When an unsupported Ø 0.46 nm nanowire with [010] axial orientation, made of platinum silicide (PtSi) (space group Pnma, orthorhombic) (4 atoms per unit cell, composition Pt₂Si₂) is calculated with PBEsol on rescaled r²SCAN geometries (remark: the relaxation wasn't fully converged; functionals differ widely on its moments; its moments gain little, and may vanish with more k-points; another spin state competes), the density of states at the Fermi level is 1.70 states/(eV atom). We ran scalar-relativistic r²SCAN on the zinc–iodine neutral-atom pair in isolation (lowest state found, classical two-body scattering using the repulsive portion of V(R), COM collision energy) (remark: not checked against measurements) and found that its transport cross section at 100 eV is 4.50 Å², its transport cross section at 300 eV is 2.88 Å², its transport cross section at 1000 eV is 1.62 Å² and its transport cross section at 3000 eV is 0.849 Å². We ran CCSD(T)//ωB97X-D3(BJ) on the gas-phase dissociative ionization e⁻ + SbEt → Sb⁺ + C2H5 + 2 e⁻ (remark: not checked against measurements; an atom's spin-orbit lowering may be too small) and found that its thermodynamic threshold energy at 0 K is 10.54 eV. We ran optB88-vdW//r²SCAN+rVV10 on the reaction [C4H7O]* + Ru(dmbd)(CO)3 → [C4H7O]Ru(dmbd)(CO)2* + CO (Ru(dmbd)(CO)3 = tricarbonyl(2,3-dimethylbutadiene)ruthenium) at a full inhibitor layer of butanal (bound by butanal → C4H7O* + ½ H2; 3.8 per nm²), less one molecule per cell, on clean ruthenium (0001) surface (cell footprint 1.57 nm²) (remark: not checked against measurements; a spectator ligand has slipped on or left its metal) and found that its transition-state energy relative to the separated reactants is 0.07 eV, its energy barrier with respect to the adsorbed state is 0.77 eV and its reaction energy from the separated reactants to the adsorbed products is -0.18 eV. When the bcc Mo Σ3[11̄0](774)/(558) ATGB is calculated with DFT (r2SCAN) (remark: not checked against measurements), the work of separation per unit area is 4.50 J/m². We ran transition-state theory with Eckart tunneling on PW6B95-D3(BJ)//ωB97X-D3(BJ) on the gas-phase formation of Zn(SiCl₃)(C₂H₅) and C₂H₆ from Zn(C₂H₅)₂ and SiHCl₃ by silylation (remark: not checked against measurements) and found that its log₁₀ of the rate coefficient in cm³ molecule⁻¹ s⁻¹ at 100 °C in the high-pressure limit is -32.6, its log₁₀ of the rate coefficient in cm³ molecule⁻¹ s⁻¹ at 200 °C in the high-pressure limit is -29.0, its log₁₀ of the rate coefficient in cm³ molecule⁻¹ s⁻¹ at 300 °C in the high-pressure limit is -26.6 and its log₁₀ of the rate coefficient in cm³ molecule⁻¹ s⁻¹ at 400 °C in the high-pressure limit is -24.8. We ran r²SCAN+rVV10 on AlN (wurtzite), Sc content 16.7% of cation sites (unstressed, disorder represented by a single Al₄₀Sc₈N₄₈ quasirandom cell) (remark: this method missed its lab check) and found that its basal-plane high-frequency permittivity ε∞,11, 3 ∥ c is 4.59 and its high-frequency relative permittivity ε∞ along c is 4.81. We ran hybrid DFT (HSE06) on Ni_Ga in ordered Ga₀.₁₂₅Al₀.₈₇₅N (space group Cm, monoclinic) (atomically ordered alloy) (remark: this method missed its lab check on levels) and found that its emission FWHM at 300 K for electron capture in charge state 0 is 0.58 eV. We ran B2GP-PLYP-D3(BJ)//ωB97X-D3(BJ) on non-resonant production of the fragment ion pair As⁺ + OH⁻ by electron impact on gaseous As(OH) (remark: not checked against measurements; an atom's spin-orbit lowering may be too small) and found that its thermodynamic threshold energy at 0 K is 11.14 eV. We ran r²SCAN+rVV10 on an initially bare amorphous Al₂O₃ slab with 2.7 O/nm² removed and 2 Cl added in place of each (simulation cell with a 1.11 nm² cross-section parallel to the surface) (remark: a rebuilt layer, which a real surface needn't reach; one patch of a glass that a learned potential made) and found that its modification-induced vacuum level shift, measured against the potential deep inside the slab is 0.73 eV. We ran HSE06 (relaxed in HSE06) on F on O's site in amorphous In-Ga-Zn oxide (In:Ga:Zn = 2:3:1) (at an O site originally bonded to Ga at 1.83 Å, In at 2.01 Å, In at 2.33 Å, Fermi level at the conduction band minimum, against ½F2 and ½O2) (remark: a learned potential made the glass; not checked against measurements; one site in one model; the ion has left its site, so it's more like an interstitial near a neutral vacancy) and found that its formation energy of the defect in the -1 charge state is -0.66 eV. We ran B2GP-PLYP-D3(BJ)//ωB97X-D3(BJ) on the gas-phase dissociation SiH3(dmp) → SiH2(dmp) + H (dmp: 3-dimethylaminopropyl) (remark: not checked against measurements) and found that its bond dissociation energy (BDE) at 0 K is 3.75 eV. We ran r²SCAN + dilute-defect thermodynamics with r²SCAN vibrations on Y_Al in Al₃Y (space group P6₃/mmc, hexagonal) (remark: not checked against measurements) and found that its base-10 logarithm of the equilibrium number of defects per lattice site at 400 °C in the stoichiometric compound is -19.7, its base-10 logarithm of the equilibrium number of defects per lattice site at 400 °C in off-stoichiometric material with 0.2 at.% excess aluminum is -28.7 and its base-10 logarithm of the equilibrium number of defects per lattice site at 400 °C in off-stoichiometric material with 0.2 at.% excess yttrium is -2.7. We ran PBEsol on r²SCAN+rVV10 geometries on TiO₂:La,F (rutile, 1 La_Ti + 1 F_O in 8 f.u.) (lowest in energy of the arrangements tried, relaxed to σij = 0, P1 space group, indexed on the ideal rutile cell with a ≤ b) (remark: this method missed its lab check; the rutile cell is partly reconstructed) and found that its ε∞,aa is 5.48, its ε^∞_bb is 5.46 and its ε∞ (E ∥ c) is 6.30. When an O atom (bonded to 2 In and 1 Ga; 2.78 Å from the defect) at interstitial H (charge +1; as a hydroxyl; nearest metals In at 2.6 Å, In at 2.6 Å, In at 3.0 Å, In at 3.1 Å and In at 3.2 Å) in amorphous indium gallium zinc oxide with an atomic ratio of In:Ga:Zn = 10:1:1 is calculated with DFT (r2SCAN) (remark: not checked against measurements; a learned potential made the glass; includes a lasting rearrangement of the glass; without the cell's charged background, about 0.2 eV higher per unit of positive charge; with the core hole its sign may differ), the initial-state ΔBE(O 1s) vs. the O mean in the defect-free film is 0.37 eV and the change in the atom's initial-state O 1s binding energy on introducing the defect is 0.20 eV. We ran HSE06 ΔSCF on r²SCAN+rVV10 geometries on a C atom (bonded to 3 H and C) of intact adsorbed AlH3(NEtMe2) on silanol-terminated SiO₂ (α-cristobalite, (101) face) with 4.9 single ≡Si–OH sites per nm² (coverage = 0.61/nm2) (remark: not checked against measurements) and found that its core-level C 1s binding-energy shift (relative to C bonded to 3 H and C in gaseous AlH3(NEtMe2)) is -0.61 eV.